DFT results

## AgMn$_{2}$S$_{4}$ (space group P2/m)
r2SCAN results
ρλ product along the least favorable axis: 40.5 ×10⁻¹⁶ Ω m²
current spin polarisation P: 100 %

## AgAuSn2 (space group P21/m)
r2SCAN results
ρλ product along the least favorable axis: 14.5 ×10⁻¹⁶ Ω m²